First-principles data

compound	symmetry	system	method	remark	result
Sr2N	#166	-	rVV10	-	density of states within about 0.2 eV of the Fermi level 0.354 states/eV per atom; mean Fermi velocity 4.332 10⁵ m/s
Pt4Mg3Al	#139	-	HSE	-	density of states within about 0.2 eV of the Fermi level 0.182 states/eV per atom; shear modulus (Hill average) 80.63 GPa; Young's modulus (Hill average) 205.1 GPa; elastic constant C11 241.9 GPa; elastic constant C12 120.2 GPa; elastic constant C13 102.8 GPa
Mg2HfAl	#123	-	SCAN+rVV10	-	density of states within about 0.2 eV of the Fermi level 0.409 states/eV per atom; mean Fermi velocity 5.655 10⁵ m/s
Mo4Co3Ir3	#156	-	r²SCAN	-	density of states within about 0.2 eV of the Fermi level 0.920 states/eV per atom; spin polarisation near the Fermi level -18.16 %; largest spin moment on one atom 1.973 μB
PdCo2Pt5Ni2	#10	under uniaxial strain of +2% in the [100] direction	LDA	-	density of states within about 0.2 eV of the Fermi level 1.320 states/eV per atom; spin polarisation near the Fermi level -45.00 %; largest spin moment on one atom 1.846 μB
IrNi6Au	#123	-	r²SCAN	-	density of states within about 0.2 eV of the Fermi level 1.088 states/eV per atom; spin polarisation near the Fermi level -64.63 %; largest spin moment on one atom 0.927 μB
FeCo3Pd3	#44	at p = 4 GPa	r²SCAN	doubtful: it relaxed to a cell whose proportions differ from the given one's by over 8%	density of states within about 0.2 eV of the Fermi level 0.697 states/eV per atom; spin polarisation near the Fermi level -64.78 %; largest spin moment on one atom 3.158 μB
In3Ga2N2As3	#8	-	EV93	-	density of states within about 0.2 eV of the Fermi level 0.050 states/eV per atom
CrCo4Ga3	P4/mmm	at 8 GPa	GGA-PBEsol	-	density of states within about 0.2 eV of the Fermi level 0.653 states/eV per atom; spin polarisation near the Fermi level 62.62 %; largest spin moment on one atom 1.465 μB; magnetocrystalline anisotropy (positive for an easy axis) 0.035 meV/atom; magnetocrystalline anisotropy per volume (positive for an easy axis) 0.506 MJ/m³; orbital moment of the most magnetic element 0.003 μB
CrMoIr2	#10	-	LDA	-	density of states within about 0.2 eV of the Fermi level 0.800 states/eV per atom
MgZnGa	#194	-	LDA	-	density of states within about 0.2 eV of the Fermi level 0.319 states/eV per atom
BaCuGa3	#107	+2.4% biaxial strain in (001), no Poisson relaxation	r²SCAN	-	density of states within about 0.2 eV of the Fermi level 0.411 states/eV per atom; energy relative to the unstrained cell 9.273 meV/atom; mean in-plane stress, positive in tension 2.779 GPa
Al3NiPt	#156	-	LDA	-	density of states within about 0.2 eV of the Fermi level 0.206 states/eV per atom
Sc4SbS3	#139	cell parameters taken from Sc4AsS3	r²SCAN	-	density of states within about 0.2 eV of the Fermi level 0.442 states/eV per atom
B19 VPt	-	-	GGA-PBEsol	-	density of states within about 0.2 eV of the Fermi level 0.965 states/eV per atom; mean Fermi velocity 3.184 10⁵ m/s; shear modulus (Hill average) 129.8 GPa; Young's modulus (Hill average) 335.2 GPa; Poisson's ratio (Hill average) 0.291; longitudinal speed of sound in a polycrystal 5.449 km/s
Ta2V	#139	-	r²SCAN+rVV10	-	density of states within about 0.2 eV of the Fermi level 1.479 states/eV per atom; mean Fermi velocity 4.117 10⁵ m/s
Ce2O2Cl5	#65	-	GGA-PBEsol	-	density of states within about 0.2 eV of the Fermi level 0.715 states/eV per atom
Cr2InC	#194	cell parameters taken from V2InC	AM05	-	density of states within about 0.2 eV of the Fermi level 1.099 states/eV per atom; spin polarisation near the Fermi level 14.18 %; largest spin moment on one atom 0.777 μB
Pd4Cu3Ge	#139	-1.2% biaxial strain parallel to (001)	GGA-PBEsol	-	density of states within about 0.2 eV of the Fermi level 0.346 states/eV per atom; energy relative to the unstrained cell 2.073 meV/atom; mean in-plane stress, positive in tension -1.741 GPa
CsCl-type InTe	-	-	MS0	-	density of states within about 0.2 eV of the Fermi level 0.631 states/eV per atom; mean Fermi velocity 7.982 10⁵ m/s
B2 RuAl	#221	under +1.5% shear between [001] and [110]	AM05	-	density of states within about 0.2 eV of the Fermi level 0.771 states/eV per atom; mean Fermi velocity 5.700 10⁵ m/s; energy relative to the unstrained cell 1.324 meV/atom; shear stress 2.153 GPa
KSmSe2	R-3m	-	r²SCAN	-	density of states within about 0.2 eV of the Fermi level 1.256 states/eV per atom; mean Fermi velocity 0.461 10⁵ m/s; spin polarisation near the Fermi level 99.76 %; largest spin moment on one atom 5.046 μB
Cd2Pt6Si	#12	-	HSE	doubtful	density of states within about 0.2 eV of the Fermi level 0.344 states/eV per atom
Au4CuZnGa2	P4/mmm	-	GGA-PBEsol	-	density of states within about 0.2 eV of the Fermi level 0.294 states/eV per atom